Relaxed structures from a DFT study of interstitial Ga at the Lomer edge dislocation in Si (Fd-3m)

They can include metastable forms and reference structures, such as a clean host or a free molecule. Learned potentials proposed many of the starting structures, and made any amorphous part.

The defect in the dipole's cell (GaSi560, charge +3), relaxed in r2SCAN:
561
Lattice="19.118 -19.3038 -1.9265 19.1181 19.3038 1.9234 0 0 15.3992" pbc="T T T"
Si 19.2 -17.251 -0.004
Si 21.213 -15.865 -0.004
Si 17.393 -15.837 -0.005
Si 15.897 -11.676 -0.005
Si 19.629 -11.738 -0.005
Si 23.467 -11.734 -0.005
Si 12.127 -11.551 -0.004
Si 25.447 -10.373 -0.005
Si 10.196 -10.285 -0.003
Si 14.053 -10.288 -0.004
Si 17.786 -10.314 -0.005
Si 21.551 -10.344 -0.005
Si 8.268 -6.466 -0.002
Si 12.11 -6.466 -0.003
Si 15.821 -6.302 -0.005
Si 19.528 -6.189 -0.005
Si 23.393 -6.168 -0.005
Si 27.341 -6.058 -0.01
Si 31.285 -6.059 -0.01
Si 10.191 -5.23 -0.002
Si 6.485 -5.015 -0.001
Si 13.896 -5.013 -0.004
Si 17.579 -4.806 -0.005
Si 21.396 -4.803 -0.006
Si 25.289 -4.746 -0.011
Si 33.336 -4.748 -0.011
Si 29.313 -4.623 -0.035
Si 8.998 -1.237 -0.002
Si 11.378 -1.237 -0.002
Si 5.409 -0.76 -0.002
Si 14.968 -0.759 -0.004
Si 1.54 -0.708 -0.002
Si 18.843 -0.706 -0.004
Si 22.721 -0.668 -0.008
Si 35.905 -0.669 -0.008
Si 26.662 -0.54 -0.02
Si 31.968 -0.541 -0.02
Si 18.846 -18.59 1.922
Si 17.582 -14.484 1.922
Si 21.395 -14.496 1.921
Si 19.532 -13.105 1.921
Si 23.394 -13.135 1.921
Si 15.829 -12.989 1.919
Si 10.191 -9.005 1.922
Si 14.05 -9.004 1.92
Si 17.783 -8.978 1.919
Si 21.55 -8.954 1.92
Si 25.445 -8.94 1.921
Si 29.312 -8.936 1.921
Si 8.26 -7.739 1.923
Si 12.127 -7.739 1.922
Si 15.896 -7.614 1.92
Si 19.629 -7.556 1.92
Si 23.47 -7.57 1.92
Si 27.374 -7.496 1.921
Si 10.188 -3.987 1.923
Si 6.581 -3.715 1.924
Si 13.794 -3.714 1.921
Si 17.378 -3.452 1.919
Si 21.208 -3.435 1.92
Si 25.137 -3.36 1.92
Si 33.492 -3.363 1.921
Si 29.315 -3.235 1.92
Si 8.501 -2.469 1.923
Si 11.876 -2.469 1.923
Si 4.983 -2.09 1.923
Si 15.396 -2.088 1.922
Si 19.197 -2.046 1.922
Si 23.049 -2.015 1.921
Si 35.577 -2.016 1.92
Si 27.051 -1.917 1.92
Si 31.579 -1.919 1.921
Ga 29.325 -0.299 1.92
Si 7.937 1.899 1.923
Si 12.443 1.898 1.922
Si 3.938 2.023 1.923
Si 16.444 2.021 1.922
Si 20.306 2.051 1.922
Si 24.102 2.1 1.921
Si 34.527 2.102 1.92
Si 27.627 2.485 1.92
Si 31.004 2.486 1.92
Si 10.189 3.114 1.923
Si 6.041 3.346 1.922
Si 14.34 3.344 1.923
Si 18.292 3.435 1.924
Si 22.119 3.463 1.923
Si 25.7 3.726 1.921
Si 32.932 3.727 1.919
Si 29.316 4.002 1.92
Si 8.256 7.481 1.922
Si 12.13 7.48 1.922
Si 16.037 7.567 1.923
Si 19.876 7.562 1.923
Si 23.608 7.626 1.922
Si 27.379 7.752 1.92
Si 10.193 8.921 1.921
Si 14.056 8.929 1.921
Si 17.953 8.956 1.923
Si 21.72 8.987 1.924
Si 25.456 9.015 1.922
Si 23.678 12.999 1.923
Si 16.114 13.132 1.922
Si 19.975 13.111 1.923
Si 18.11 14.498 1.921
Si 21.923 14.494 1.923
Si 19.201 -17.25 3.848
Si 21.214 -15.865 3.846
Si 17.391 -15.84 3.846
Si 15.896 -11.676 3.845
Si 19.629 -11.738 3.846
Si 23.467 -11.734 3.846
Si 12.128 -11.55 3.847
Si 25.447 -10.373 3.847
Si 10.196 -10.285 3.847
Si 14.054 -10.287 3.846
Si 17.785 -10.314 3.844
Si 21.551 -10.344 3.845
Si 8.268 -6.466 3.848
Si 12.11 -6.466 3.846
Si 15.821 -6.302 3.844
Si 19.528 -6.189 3.844
Si 23.393 -6.168 3.845
Si 10.191 -5.23 3.848
Si 6.485 -5.015 3.849
Si 13.897 -5.013 3.846
Si 17.579 -4.806 3.845
Si 21.396 -4.803 3.846
Si 8.998 -1.237 3.848
Si 11.378 -1.238 3.848
Si 5.409 -0.76 3.848
Si 14.968 -0.759 3.846
Si 1.54 -0.708 3.849
Si 18.843 -0.707 3.846
Si 22.721 -0.668 3.849
Si 35.905 -0.669 3.849
Si 7.54 0.552 3.848
Si 12.838 0.551 3.848
Si 3.599 0.672 3.848
Si 16.784 0.671 3.848
Si 20.662 0.712 3.848
Si 24.527 0.773 3.847
Si 34.105 0.775 3.845
Si 10.191 4.573 3.847
Si 6.168 4.742 3.847
Si 14.215 4.74 3.848
Si 18.108 4.805 3.848
Si 21.924 4.815 3.849
Si 25.61 5.027 3.847
Si 33.018 5.029 3.845
Si 29.315 5.244 3.848
Si 8.229 6.035 3.847
Si 12.153 6.034 3.848
Si 16.108 6.165 3.848
Si 19.974 6.195 3.849
Si 23.681 6.313 3.847
Si 27.394 6.479 3.846
Si 31.236 6.479 3.845
Si 17.955 10.346 3.848
Si 21.72 10.323 3.848
Si 25.452 10.299 3.846
Si 14.06 10.361 3.847
Si 16.035 11.731 3.847
Si 19.875 11.744 3.848
Si 23.608 11.687 3.848
Si 12.132 11.807 3.847
Si 22.119 15.848 3.848
Si 18.296 15.866 3.847
Si 20.307 17.256 3.847
Si 27.341 -6.058 3.851
Si 31.285 -6.059 3.851
Si 25.289 -4.746 3.851
Si 33.336 -4.748 3.853
Si 29.313 -4.623 3.876
Si 26.663 -0.54 3.86
Si 31.968 -0.541 3.861
Si 28.111 1.284 3.89
Si 30.521 1.285 3.89
Si 18.846 -18.592 5.772
Si 17.583 -14.485 5.772
Si 21.396 -14.496 5.771
Si 19.532 -13.105 5.771
Si 23.394 -13.135 5.771
Si 15.835 -12.984 5.773
Si 10.191 -9.005 5.771
Si 14.05 -9.003 5.77
Si 17.784 -8.977 5.768
Si 21.55 -8.953 5.77
Si 25.445 -8.941 5.773
Si 29.312 -8.934 5.772
Si 8.26 -7.739 5.773
Si 12.127 -7.738 5.772
Si 15.897 -7.614 5.77
Si 19.629 -7.556 5.77
Si 23.469 -7.569 5.771
Si 27.371 -7.496 5.777
Si 10.188 -3.987 5.772
Si 6.581 -3.715 5.774
Si 13.795 -3.714 5.771
Si 17.379 -3.452 5.769
Si 21.211 -3.433 5.77
Si 25.162 -3.343 5.771
Si 33.465 -3.345 5.772
Si 29.314 -3.121 5.772
Si 8.501 -2.469 5.773
Si 11.876 -2.469 5.773
Si 4.983 -2.091 5.773
Si 15.397 -2.088 5.772
Si 19.198 -2.047 5.772
Si 23.059 -2.02 5.773
Si 35.567 -2.021 5.772
Si 27.063 -1.901 5.776
Si 31.565 -1.902 5.777
Si 7.937 1.899 5.772
Si 12.442 1.898 5.772
Si 3.938 2.023 5.773
Si 16.444 2.022 5.772
Si 20.304 2.052 5.772
Si 24.104 2.098 5.776
Si 34.525 2.101 5.775
Si 27.614 2.506 5.819
Si 31.017 2.507 5.819
Si 10.189 3.114 5.772
Si 6.041 3.346 5.772
Si 14.34 3.344 5.773
Si 18.291 3.435 5.774
Si 22.12 3.46 5.774
Si 25.69 3.738 5.779
Si 32.942 3.739 5.777
Si 29.316 4.006 5.778
Si 8.255 7.481 5.772
Si 12.13 7.48 5.773
Si 16.037 7.567 5.773
Si 19.876 7.562 5.773
Si 23.609 7.625 5.771
Si 27.378 7.753 5.771
Si 10.193 8.921 5.773
Si 14.056 8.929 5.773
Si 17.953 8.956 5.773
Si 21.72 8.986 5.773
Si 25.455 9.016 5.772
Si 23.678 13 5.772
Si 16.113 13.132 5.772
Si 19.975 13.112 5.772
Si 18.109 14.499 5.773
Si 21.923 14.494 5.772
Si 19.2 -17.25 7.696
Si 21.213 -15.866 7.695
Si 17.39 -15.842 7.695
Si 15.901 -11.67 7.695
Si 19.63 -11.737 7.695
Si 23.467 -11.734 7.696
Si 12.129 -11.546 7.696
Si 25.447 -10.373 7.698
Si 10.196 -10.282 7.697
Si 14.056 -10.284 7.696
Si 17.789 -10.31 7.695
Si 21.552 -10.343 7.695
Si 8.268 -6.466 7.698
Si 12.11 -6.466 7.696
Si 15.821 -6.302 7.695
Si 19.528 -6.189 7.694
Si 23.396 -6.166 7.695
Si 27.35 -6.04 7.696
Si 31.276 -6.041 7.696
Si 10.191 -5.23 7.698
Si 6.485 -5.015 7.699
Si 13.896 -5.013 7.696
Si 17.58 -4.806 7.695
Si 21.396 -4.803 7.695
Si 25.29 -4.742 7.696
Si 33.335 -4.744 7.697
Si 29.313 -4.58 7.699
Si 8.998 -1.237 7.697
Si 11.378 -1.238 7.698
Si 5.41 -0.76 7.698
Si 14.967 -0.759 7.696
Si 1.541 -0.708 7.698
Si 18.842 -0.707 7.696
Si 22.721 -0.668 7.696
Si 35.905 -0.668 7.696
Si 26.665 -0.547 7.698
Si 31.965 -0.547 7.698
Si 7.54 0.552 7.697
Si 12.838 0.551 7.697
Si 3.6 0.672 7.698
Si 16.784 0.671 7.698
Si 20.662 0.71 7.697
Si 24.534 0.764 7.698
Si 34.097 0.765 7.696
Si 28.126 1.239 7.709
Si 30.505 1.239 7.709
Si 10.191 4.573 7.697
Si 6.168 4.742 7.697
Si 14.215 4.74 7.698
Si 18.107 4.805 7.698
Si 21.924 4.815 7.698
Si 25.601 5.035 7.703
Si 33.026 5.036 7.702
Si 29.314 5.253 7.701
Si 8.23 6.035 7.698
Si 12.153 6.034 7.698
Si 16.108 6.166 7.698
Si 19.974 6.195 7.699
Si 23.675 6.319 7.701
Si 27.391 6.482 7.697
Si 31.239 6.482 7.696
Si 17.955 10.347 7.698
Si 21.72 10.324 7.697
Si 25.451 10.3 7.695
Si 14.061 10.361 7.7
Si 16.035 11.731 7.699
Si 19.875 11.745 7.697
Si 23.608 11.688 7.697
Si 12.134 11.807 7.704
Si 22.118 15.849 7.698
Si 18.292 15.868 7.698
Si 20.305 17.255 7.697
Si 18.846 -18.592 9.62
Si 17.583 -14.485 9.619
Si 21.395 -14.496 9.62
Si 19.533 -13.105 9.62
Si 23.394 -13.136 9.62
Si 15.834 -12.984 9.617
Si 10.191 -9.005 9.622
Si 14.05 -9.003 9.621
Si 17.784 -8.977 9.62
Si 21.551 -8.952 9.62
Si 25.448 -8.936 9.62
Si 29.312 -8.931 9.62
Si 8.259 -7.739 9.623
Si 12.128 -7.738 9.622
Si 15.897 -7.613 9.621
Si 19.629 -7.555 9.62
Si 23.47 -7.568 9.62
Si 27.375 -7.487 9.62
Si 10.188 -3.987 9.622
Si 6.581 -3.715 9.624
Si 13.795 -3.714 9.62
Si 17.379 -3.452 9.619
Si 21.212 -3.432 9.619
Si 25.163 -3.344 9.62
Si 33.464 -3.345 9.62
Si 29.315 -3.115 9.62
Si 8.501 -2.47 9.623
Si 11.876 -2.469 9.623
Si 4.983 -2.091 9.623
Si 15.397 -2.088 9.621
Si 19.199 -2.047 9.621
Si 23.059 -2.02 9.62
Si 35.567 -2.021 9.62
Si 27.061 -1.9 9.62
Si 31.567 -1.901 9.62
Si 7.937 1.899 9.622
Si 12.442 1.898 9.622
Si 3.938 2.023 9.622
Si 16.444 2.021 9.622
Si 20.305 2.051 9.621
Si 24.106 2.096 9.621
Si 34.524 2.099 9.619
Si 27.626 2.484 9.62
Si 31.005 2.485 9.619
Si 10.189 3.113 9.622
Si 6.041 3.346 9.622
Si 14.34 3.343 9.623
Si 18.292 3.435 9.623
Si 22.122 3.459 9.623
Si 25.703 3.725 9.621
Si 32.929 3.725 9.619
Si 29.316 3.999 9.62
Si 8.256 7.481 9.623
Si 12.13 7.48 9.623
Si 16.036 7.567 9.623
Si 19.875 7.563 9.623
Si 23.603 7.632 9.622
Si 27.377 7.757 9.62
Si 10.193 8.922 9.623
Si 14.057 8.929 9.624
Si 17.952 8.956 9.623
Si 21.716 8.991 9.623
Si 25.453 9.019 9.622
Si 23.678 12.999 9.623
Si 16.111 13.135 9.622
Si 19.975 13.111 9.622
Si 18.109 14.498 9.623
Si 21.923 14.494 9.622
Si 19.201 -17.25 11.544
Si 21.214 -15.865 11.545
Si 17.392 -15.84 11.544
Si 15.896 -11.676 11.545
Si 19.629 -11.737 11.544
Si 23.467 -11.734 11.544
Si 12.128 -11.55 11.545
Si 25.446 -10.373 11.543
Si 10.196 -10.285 11.547
Si 14.054 -10.287 11.546
Si 17.785 -10.314 11.545
Si 21.551 -10.343 11.544
Si 8.268 -6.466 11.548
Si 12.11 -6.466 11.547
Si 15.822 -6.302 11.545
Si 19.529 -6.188 11.544
Si 23.396 -6.166 11.545
Si 27.35 -6.04 11.545
Si 31.276 -6.041 11.545
Si 10.191 -5.23 11.548
Si 6.485 -5.015 11.549
Si 13.897 -5.013 11.546
Si 17.58 -4.806 11.545
Si 21.397 -4.802 11.545
Si 25.29 -4.742 11.544
Si 33.335 -4.744 11.544
Si 29.313 -4.58 11.542
Si 8.998 -1.237 11.547
Si 11.378 -1.238 11.548
Si 5.41 -0.76 11.548
Si 14.967 -0.759 11.546
Si 1.541 -0.708 11.547
Si 18.842 -0.706 11.545
Si 22.721 -0.668 11.544
Si 35.905 -0.668 11.544
Si 26.665 -0.547 11.542
Si 31.965 -0.547 11.542
Si 7.54 0.552 11.547
Si 12.838 0.551 11.547
Si 3.6 0.672 11.547
Si 16.784 0.671 11.547
Si 20.662 0.71 11.546
Si 24.534 0.764 11.545
Si 34.097 0.765 11.543
Si 28.126 1.239 11.53
Si 30.505 1.239 11.53
Si 10.191 4.572 11.547
Si 6.168 4.742 11.547
Si 14.215 4.74 11.547
Si 18.108 4.804 11.547
Si 21.924 4.815 11.546
Si 25.602 5.035 11.538
Si 33.026 5.036 11.536
Si 29.315 5.253 11.538
Si 8.23 6.035 11.547
Si 12.153 6.034 11.547
Si 16.109 6.165 11.548
Si 19.974 6.194 11.548
Si 23.676 6.318 11.544
Si 27.391 6.482 11.543
Si 31.24 6.483 11.542
Si 17.954 10.348 11.548
Si 21.719 10.324 11.549
Si 25.451 10.3 11.547
Si 14.058 10.366 11.547
Si 16.035 11.733 11.547
Si 19.874 11.745 11.548
Si 23.607 11.688 11.548
Si 12.13 11.815 11.547
Si 22.118 15.849 11.547
Si 18.292 15.869 11.547
Si 20.305 17.255 11.546
Si 27.614 2.506 13.421
Si 31.017 2.507 13.42
Si 18.846 -18.59 13.47
Si 17.582 -14.484 13.468
Si 21.395 -14.496 13.47
Si 19.532 -13.105 13.469
Si 23.394 -13.135 13.47
Si 15.829 -12.989 13.471
Si 10.191 -9.006 13.471
Si 14.05 -9.004 13.47
Si 17.783 -8.978 13.469
Si 21.55 -8.953 13.469
Si 25.445 -8.941 13.468
Si 29.312 -8.934 13.469
Si 8.26 -7.739 13.473
Si 12.127 -7.739 13.472
Si 15.896 -7.614 13.47
Si 19.629 -7.556 13.469
Si 23.469 -7.57 13.468
Si 27.371 -7.496 13.463
Si 10.188 -3.986 13.472
Si 6.581 -3.715 13.474
Si 13.795 -3.714 13.47
Si 17.379 -3.451 13.469
Si 21.211 -3.432 13.469
Si 25.162 -3.342 13.468
Si 33.464 -3.345 13.469
Si 29.314 -3.121 13.468
Si 8.501 -2.469 13.472
Si 11.876 -2.469 13.473
Si 4.982 -2.09 13.473
Si 15.397 -2.088 13.471
Si 19.199 -2.047 13.471
Si 23.059 -2.02 13.468
Si 35.567 -2.021 13.467
Si 27.063 -1.9 13.464
Si 31.564 -1.902 13.463
Si 7.937 1.899 13.472
Si 12.442 1.898 13.472
Si 3.938 2.023 13.472
Si 16.444 2.021 13.472
Si 20.305 2.052 13.47
Si 24.104 2.098 13.465
Si 34.525 2.101 13.464
Si 10.189 3.113 13.472
Si 6.041 3.346 13.471
Si 14.34 3.343 13.473
Si 18.292 3.435 13.473
Si 22.121 3.46 13.472
Si 25.69 3.738 13.463
Si 32.942 3.739 13.461
Si 29.315 4.006 13.461
Si 8.256 7.481 13.471
Si 12.13 7.48 13.471
Si 16.037 7.567 13.471
Si 19.876 7.562 13.472
Si 23.609 7.625 13.472
Si 27.379 7.753 13.469
Si 10.193 8.922 13.471
Si 14.057 8.929 13.47
Si 17.953 8.956 13.472
Si 21.72 8.987 13.474
Si 25.455 9.016 13.472
Si 23.677 13 13.473
Si 16.111 13.135 13.472
Si 19.974 13.112 13.473
Si 18.108 14.499 13.472
Si 21.923 14.494 13.472
Si 30.521 1.285 15.349
Si 7.54 0.552 15.397
Si 12.838 0.551 15.397
Si 3.599 0.672 15.397
Si 16.784 0.671 15.397
Si 20.662 0.712 15.396
Si 24.527 0.773 15.396
Si 34.105 0.775 15.394
Si 28.111 1.284 15.35
Si 10.191 4.573 15.397
Si 6.168 4.742 15.396
Si 14.215 4.74 15.397
Si 18.108 4.805 15.397
Si 21.925 4.815 15.396
Si 25.609 5.028 15.395
Si 33.018 5.029 15.393
Si 29.315 5.243 15.391
Si 8.229 6.035 15.396
Si 12.153 6.034 15.396
Si 16.108 6.166 15.397
Si 19.975 6.195 15.397
Si 23.681 6.313 15.398
Si 27.395 6.479 15.395
Si 31.236 6.479 15.394
Si 17.955 10.347 15.397
Si 21.72 10.323 15.398
Si 25.452 10.299 15.396
Si 14.061 10.361 15.394
Si 16.036 11.731 15.395
Si 19.875 11.744 15.397
Si 23.608 11.687 15.398
Si 12.134 11.807 15.39
Si 22.118 15.849 15.397
Si 18.292 15.869 15.396
Si 20.304 17.255 15.396
